| Compound | Space group | System | Functional | Result |
|---|---|---|---|---|
| Ca₈PdAu₂ | C2/m, No. 12 | - | DFT (r2SCAN) | mean Bader charge (Ca) 1.15 e; mean Bader charge (Pd) -3.16 e; mean Bader charge (Au) -3.02 e |
| Hf₂C | Fd3̄m, No. 227 | - | DFT (r2SCAN) | states at the Fermi level 0.32 per eV per atom |
| La2Ga2Te | R-3m | - | r²SCAN+rVV10 | quadrupole coupling size (Ga) 7.73 MHz; highest NQR line (Ga) 3.86 MHz; field gradient Vzz (Te) 0.81 ×10²¹ V/m²; field gradient's asymmetry (Te) 0.00 |
| Cs₂KU₂Si₄O₁₄ | P2/m, No. 10 | - | r²SCAN+U | electron density of states mass 17 m_e; effective density of conduction states at 300 K 1.8e+21 per cm³; distance to the next conduction band of its spin 0.02 eV; distance to the conduction bottom of the other spin 0.19 eV; hole density of states mass 16 m_e; effective density of valence states at 300 K 1.7e+21 per cm³ |
| CaScAg₂ | P4/mmm, No. 123 | - | DFT (r2SCAN) | width of hyperbolic range 0.00 eV; mean interband ε2 from 800 to 2500 nm 22 |
| Mg₂HgS₃ | Fdd2, No. 43 | - | r²SCAN shifted to the HSE06 gap | refractive index at 589 nm (along a) 2.35; refractive index at 589 nm (along b) 2.33; refractive index at 589 nm (along c) 2.32 |
| RaAg4S3 | Cmcm | - | DFT (r2SCAN) | energy above hull 19 meV/atom; cohesive energy 3.40 eV/atom; density 6.88 g/cm³; formation energy with spin-orbit coupling -0.669 eV/atom |
| La₂GeI₂ | R3̄m, No. 166 | - | r²SCAN+rVV10 | gap slope with pressure -51.8 meV/GPa; computed gap slope with log volume 1.19 eV; computed least direct gap slope with log volume 1.30 eV; hydrostatic bulk modulus 23.0 GPa |
| Mg₂AuSn | P4/mmm, No. 123 | - | DFT (r2SCAN) | width of hyperbolic range 0.00 eV; mean interband ε2 from 800 to 2500 nm 26 |
| LaPd₄Zn₆ | P6̄m2, No. 187 | - | DFT (r2SCAN) | width of hyperbolic range 0.00 eV; mean interband ε2 from 800 to 2500 nm 69 |
| Cu₂Fe₅(PO₄)₆ | P1̄, No. 2 | - | r²SCAN+U | shear modulus 60.9 GPa; Young's modulus 156 GPa; Poisson ratio 0.28; density 3.96 g/cm³; hydrostatic bulk modulus 116 GPa; universal anisotropy index 0.41 |
| Ba₂NiWO₆ | Fm3̄m, No. 225 | - | r²SCAN+U | mean spins with what they induce (Ni) 2 μB |
| CaAgGa₂ | Cmcm, No. 63 | - | DFT (r2SCAN) | volume 20.0 Å³/atom |
| PbCu4(SeO3)4Br2 | C2/c | - | r²SCAN+U | formation energy -0.91 eV/atom |
| Sr₃Mn₂N₄ | Pnna, No. 52 | - | hybrid DFT (HSE06) | computed band gap 1.36 eV |
| Nb₂Rh₃In₂ | R3̄m, No. 166 | - | DFT (r2SCAN) | net magnetic moment 0.17 μB/atom |
| Ag2Mg2AsO6 | C2/m | - | DFT (r2SCAN) | elastic constant (C46) -5.2 GPa |
| La₄AuTe₂Se | P2/m, No. 10 | - | r²SCAN+rVV10 | states at the Fermi level 0.83 per eV per atom |
| Mg₃RuRh₂Sn₃ | P6̄2m, No. 189 | - | DFT (r2SCAN) | wavelength (dip in reflectance) 440 nm; reflectance (dip in reflectance) 35 % |
| Lu(SH)S | Cmc2₁, No. 36 | - | r²SCAN+rVV10 shifted to the HSE06 gap | refractive index at long wavelengths 2.15; electronic permittivity 4.62; refractive index at 589 nm 2.24; birefringence at long wavelengths 0.149; birefringence at 589 nm 0.192; Abbe number 17 |
| MnSnRuO₆ | P4₂nm, No. 102 | 119Sn Mössbauer effect | DFT (r2SCAN) | isomer shift against CaSnO3 or SnO2 (Sn) 0.20 mm/s; quadrupole splitting (Sn) 0.50 mm/s; field gradient Vzz (Sn) 5.20 ×10²¹ V/m²; field gradient's asymmetry (Sn) 0.99 |
| BaPdBi | P-6m2 | - | r²SCAN+rVV10 | volume 31.1 Å³/atom |
| ZnNiCr₄S₈ | F4̄3m, No. 216 | - | hybrid DFT (HSE06) | computed least direct gap 1.81 eV |
| Li₄PaS₄ | C2/m, No. 12 | - | DFT (r2SCAN) | energy above hull 2 meV/atom; cohesive energy 4.37 eV/atom; density 3.16 g/cm³; formation energy with spin-orbit coupling -1.646 eV/atom |
| MgMnN₂ | R3̄m, No. 166 | - | DFT (r2SCAN) | electron density of states mass 4.1 m_e; effective density of conduction states at 300 K 2e+20 per cm³; distance to the next conduction band of its spin 0.11 eV; hole mass 1.2 m_e; hole density of states mass 1.6 m_e; effective density of valence states at 300 K 5.3e+19 per cm³ |
| CaGeBi | Cmcm | - | r²SCAN+rVV10 | states at Fermi level with spin-orbit coupling 0.38 per eV per atom |
| LaMn3Ga4O12 | Im-3 | - | r²SCAN+U | highest NQR line (O) 1.19 MHz |
| Rb2AuBi | Cmcm | - | r²SCAN+rVV10 shifted to the HSE06 gap | refractive index at long wavelengths 2.85; electronic permittivity 8.13; refractive index at 589 nm 4.53; birefringence at long wavelengths 0.670; birefringence at 589 nm 1.722; onset of direct absorption at 1 per μm 1.89 eV |
| Cs₂Li₂CeS₄ | C2/m, No. 12 | - | r²SCAN+rVV10 | volume 26.1 Å³/atom |
| Li₃SbSe₃ | R3c, No. 161 | - | DFT (r2SCAN) | mean Bader basin volume (Li) 4.0 Å³; mean Bader basin volume (Sb) 28.4 Å³; mean Bader basin volume (Se) 40.2 Å³ |
| RbCm₂F₈ | C2/m, No. 12 | - | DFT (r2SCAN) | site moments (Cm) 6.04 μB |
| C₁₂H₁₂N₄O₄Zn | P1̄, No. 2 | - | r²SCAN+rVV10 shifted to the HSE06 gap | refractive index at long wavelengths 1.71; electronic permittivity 2.92; refractive index at 589 nm 1.74; birefringence at long wavelengths 0.159; birefringence at 589 nm 0.172; Abbe number 31 |